- ErPt2Si2 (I4/mmm), (101) surface: r²SCAN surface formation energy 1.39 J/m2
- bismuth zirconium tin oxide (Bi$_{16}$Zr$_7$SnO$_{40}$) (Cm, No. 8): r²SCANh calculated bandgap energy 2.50 eV
- Cu2MgSiSe3S (Pmn21), (010) surface: r²SCAN ionization potential (IP) 5.16 eV
- NpAl4 (Imma): r²SCAN max. atomic moment 3.63 μ_B, magnetisation μ$_{0M}$ 0.00 T, abs((N_↑ − N_↓)/(N_↑ + N_↓)) at E$_F$ 0.00 %, E(lowest non-FM order) − E(FM) -52 meV per magnetic atom
- (110)-oriented CdSnP$_2$ chalcopyrite surface: r²SCAN+rVV10 ionization potential (IP) 5.49 eV
- magnesium aluminum telluride (MgAl$_2$Te$_4$) (R$\bar{3}$m, No. 166): rev-vdW-DF2 calculated bandgap energy 0.62 eV
- La4Si2I (R-3m): r²SCAN+rVV10 shear modulus 19 GPa, Young's modulus 49 GPa
- strontium tin arsenide (Sr$_{14}$Sn$_3$As$_{12}$) (R3, No. 146): r²SCAN compression modulus 40 GPa